Calculated properties

At the AM05+SOC level, HfFeS2 (P-31m) (remark: not the ground state; doubtful: it includes the strain energy of another functional's geometry) shows a ΔE_mix vs. P63/mmc HfS and P63/mmc FeS of 107.6 meV atom⁻¹.
According to r²SCAN, Fe5HfS6 (P-31m) (remark: not the ground state; doubtful: the cell and its end members may not have kept one structure) has a ΔE_mix vs. P63/mmc HfS and P63/mmc FeS of -159.9 meV atom⁻¹.